Ge2STe (space group P21/m) by HSE06 hybrid DFT => calculated bandgap energy 0.80 eV
ZnIr2Sc3(1 0 1) surface (space group P4/mmm, #123), 9.1 Å thick by HSE12 => calculated bandgap energy 0.00 eV